{"compound": "CoPS", "space_group": "Pmn21", "system": "+2% uniaxial strain along [100]", "method": "B1WC", "calculated smallest direct gap [eV]": 2.059, "energy relative to the unstrained cell [meV/atom]": 4.063, "uniaxial stress, positive in tension [GPa]": 5.182}
{"compound": "LiCuGa2Se3S", "space_group": "P1", "method": "HSE06", "mean distance from S to its 4 nearest neighbours [Å]": 2.335}